a mean-field microkinetic model on optB88-vdW//rev-vdW-DF2 (worse than guessing on published processes) predicts that thermal ALD-Ir on Ir(111) (precursor Ir(MeCp)(cod), first reactant O<sub>3</sub>, second reactant H<sub>2</sub>) (doses: 10 Pa for 2 s then 100 Pa for 10 s then 100 Pa for 10 s, with 5 s purges, cod: 1,5-cyclooctadiene) (remark: this model missed its lab check; the model has no sink for the precursor's carbon, so any that stays limits growth; self-limited growth) has a net per-cycle Ir growth at 300 °C of 1.1 atoms/nm².